Simulation summary

hexagonal Mg₃AuAl₃Ge₂ (space group P6̄2m, no. 189)
functional: r2SCAN meta-GGA
bulk modulus: 83 GPa

rhombohedral lanthanum (space group R3̄m, no. 166)
functional: r2SCAN meta-GGA
bulk modulus: 24 GPa
measured: La (P63/mmc): bulk modulus = 24.8 GPa

NaCo2As3O10 (space group P-1)
functional: r2SCAN+U
bulk modulus: 72 GPa

orthorhombic La₆Zn₅In (space group Cmmm, no. 65)
functional: r2SCAN meta-GGA
bulk modulus: 48 GPa

Ni3Bi4 (space group C2/m)
functional: r2SCAN meta-GGA
bulk modulus: 75 GPa

tetragonal HgAl₂S₄ (space group I4̄, no. 82)
functional: r2SCAN meta-GGA
bulk modulus: 44 GPa

AuRhF6 (space group R-3)
functional: r2SCAN meta-GGA
bulk modulus: 45 GPa

monoclinic Ca₂Ag₂Sn (space group C2/c, no. 15)
functional: r2SCAN meta-GGA
bulk modulus: 51 GPa

orthorhombic CaSc₄Sb₅ (space group Immm, no. 71)
functional: r2SCAN+rVV10
bulk modulus: 64 GPa

rhombohedral Mg₂GaSbO₆ (space group R3, no. 146)
functional: r2SCAN meta-GGA
bulk modulus: 184 GPa

Sr5CaZn6 (space group Cmmm)
functional: r2SCAN meta-GGA
bulk modulus: 30 GPa

tetragonal SrScZn₂ (space group P4/mmm, no. 123)
functional: r2SCAN meta-GGA
bulk modulus: 48 GPa